{"formula": "cubic yttria", "sg": "#206", "case": "cobalt dopant on an yttrium site (CoY), charge -2, spin 1, on the Y site with 6 O at a mean 2.28 Å, about C1 symmetry, nucleus: Co with 3 O at 2.01 to 2.09 Å, part of the defect and with the most spin", "xc": "PBEsol on HSE06 geometries", "net spin on the atom (in its Voronoi cell) [electrons]": 1.972}
{"formula": "monolayer of NbOI2-structured NbOClI with its Cl above and its I below", "case": "antipolar stripe order, every second row of cells reversed, lattice of the polar phase", "xc": "r2SCAN+rVV10", "remark": "not checked against measurements", "energy relative to the polar form [meV per 8-atom cell]": 0.0}
{"formula": "wurtzite-structure GaN containing 12.5 at.% magnesium and 12.5 at.% tin relative to total cations", "case": "0 GPa, Ga36Mg6Sn6N48 quasirandom supercell, single configuration", "xc": "HSE06", "remark": "not checked against measurements", "electromechanical coupling kt² [%]": 3.1}
{"formula": "pristine tantalum (110) substrate", "case": "C atom (in C2H5; bonded to 2 H and C, and to 3 Ta of the surface) of reacted GaEt3 (split into C2H5Ga (on Ta), C2H5 (on Ta), C2H4 (on Ta) and H (on Ta)), θ = 0.81 nm⁻²", "xc": "r2SCAN+rVV10", "remark": "other products may be lower", "shortest bond length C-H [Å]": 1.12, "longest bond length C-H [Å]": 1.13, "bond length C-C [Å]": 1.53, "shortest bond length C-Ta (to the surface) [Å]": 2.39, "longest bond length C-Ta (to the surface) [Å]": 2.45, "height above the adsorbate-free surface's top heavy atom [Å]": 1.8}
{"formula": "W solute at the fcc Ir Σ5 (001) twist grain boundary", "case": "replacing Ir at the most compressed boundary site, coverage of one solute atom per 0.74 nm²", "xc": "r2SCAN", "remark": "this method missed its lab check", "segregation energy from a substitutional site in bulk Ir (negative if bound) [eV]": 0.11}
{"formula": "a-GaZnO (Ga:Zn = 5:1)", "case": "O atom (bonded to 4 Ga; 3.27 Å from the defect) at an O vacancy (charge 0; the missing O was bonded to 3 Ga; nearest metals Ga at 1.6 Å, Ga at 1.7 Å, Ga at 2.3 Å, Ga at 3.2 Å and Ga at 3.3 Å)", "xc": "LAK on r2SCAN geometries", "remark": "such values missed their lab check; a learned potential made the glass; includes a lasting rearrangement of the glass", "quadrupole coupling C_Q of ¹⁷O [MHz]": -2.44}
{"formula": "zinc-blende ZnS", "sg": "#216", "case": "lithium interstitial (Li_i)", "xc": "HSE06", "remark": "a lower state may be missing; this method missed its lab check", "highest stable charge [e]": 1, "lowest stable charge [e]": 0.00}
{"formula": "amorphous Al2O3 on amorphous InGaZnO4", "case": "added F atom (bonded to 2 Al at 1.85 to 2.01 Å with an angle of 152°; 4.9 Å into the amorphous Al2O3 from the interface) at an O vacancy with added 2 F (charge 0; 2.4 Å into the amorphous Al2O3 from the interface) in a stack", "xc": "PBEsol ΔSCF on HSE06 geometries", "remark": "atoms' shifts narrowly missed their lab check; one small model of the interface", "core-level F 1s binding energy (on a scale that puts the mean O 1s line of the amorphous Al2O3 at 531 eV, calibrated to one measured line of each element) [eV]": 685.17}
{"formula": "Si2Cl6 on Si-terminated NiSi2(111) with 5.2 preadsorbed CH2CHCH2 per nm²", "case": "1.15 nm² of surface per periodic cell", "xc": "optB88-vdW//rev-vdW-DF2", "remark": "the same calculation in rev-vdW-DF2 missed its lab check on clean surfaces; the surface itself rearranges; the layer has a lower arrangement that the search missed; the search may have missed a lower arrangement of the layer", "adsorption energy (negative if bound) [eV]": -0.89, "change in adsorption energy from the clean surface (positive if weaker) [eV]": -0.23}
{"formula": "hydroxylated beta-Ga2O3 (010) surface with 5.8 terminal and 5.8 bridging OH groups per square nanometre", "case": "reaction O-SnI3* + H2O → O-SnI2(OH)* + HI (co-reactant's ligand exchange; following O-H* + SnI4 → O-SnI3* + HI; the grafted Sn is bonded to one O and two OH of the surface), cell cross-section 1.37 nm² parallel to the surface", "xc": "r2SCAN+rVV10", "zero-point correction to the adsorption energy before reaction [eV]": 0.11, "zero-point correction to the reaction energy (from the separated reactants to the separated products) [eV]": -0.06}
{"formula": "aqueous-phase Si–N bond breaking by NH3 in silicon nitride modeled by the SiF3-NHSiH3 cluster", "case": "plus 3 explicit H2O, etchant conc. 1 M, proceeding associatively", "xc": "DLPNO-CCSD(T)/CBS//B3LYP-D4 plus ωB97M-V/SMD solvation", "remark": "this method missed its lab check; the change with temperature is unreliable; ωB97M-V's Si-N barriers are far below those from measured etch rates", "log10 of the Eyring rate per bond in s⁻¹ (80 °C, 1 mol/L of etchant)": 5.7}
{"formula": "Pd2Si", "sg": "P-62m", "case": "La on Pd's site, the lowest of the inequivalent sites", "xc": "RPBE on r2SCAN geometries", "remark": "not checked against measurements", "solution energy (against bulk La and bulk Pd) [eV]": 0.09}
{"formula": "TiN", "sg": "Fm-3m", "case": "ordered alloy with P on 1 of 8 N sites, neutral Ti8N7P cell of symmetry Fm-3m", "xc": "PBEsol", "mean lattice constant a (of the host's cell) [Å]": 4.310}
{"formula": "initially adsorbate-free CoSi2(111) with an outermost Si-Co-Si trilayer, bearing 16.4 adsorbed S atoms per nm²", "case": "reaction S(g) → S(surface), simulation cell with a 1.10 nm² cross-section parallel to the surface", "xc": "RPBE//r2SCAN+rVV10", "remark": "not checked against measurements; a rebuilt layer, which a real surface needn't reach", "mean reaction energy (from zero up to this coverage) [eV]": -3.56}
{"formula": "polar o-ZrO2 co-doped with cation-site La (3.12%) and anion-site H (1.56%)", "case": "0 GPa, Zr31LaO63H quasirandom supercell, single configuration", "xc": "r2SCAN+rVV10", "density [g/cm³]": 6.032, "effective polar phonon frequency [cm-1]": 306}
{"formula": "a-GaZnO (Ga:Zn = 2:1)", "case": "O atom (bonded to 2 Ga and 1 Zn; to 2 Ga and 2 Zn without the defect; 2.56 Å from the defect) at an O vacancy (charge 0; the missing O was bonded to 3 Ga; nearest metals Ga at 1.4 Å, Ga at 1.5 Å, Ga at 2.8 Å, Ga at 3.4 Å and Ga at 3.6 Å)", "xc": "r2SCAN", "remark": "not checked against measurements; a learned potential made the glass; includes a lasting rearrangement of the glass; with the core hole its sign may differ", "initial-state O 1s binding-energy shift (relative to its element's mean in the defect-free film) [eV]": -0.25, "initial-state O 1s binding-energy shift (relative to the same atom without the defect) [eV]": -0.21}